When the (010) face of La3Al3Si (Imm2, no. 44) (11.0 Å thick) is calculated with DFT-LDA, the DOS near EF (about ±0.2 eV) is 0.876 states/eV per atom.